First-principles data

With r2SCAN, we obtain for Pt₂TiV (space group I4/mmm, No. 139) a density of 13.64 g/cm³, an energy above competing phases of 0 meV/atom, a cohesive energy of 6.02 eV/atom and a states at Fermi level of 0.53 per eV per atom.
Calculations on RuTlV₆(111) surface (space group Pm3̄, No. 200) with r2SCAN yield a work function of 3.98 eV.
With r2SCAN, we obtain for MnPdBe (space group P4/mmm) a volume of 12.3 Å³ per atom.
Calculations on NaAlVO4F (space group C2/c) with r2SCAN+rVV10 yield a formation energy of -2.97 eV per atom.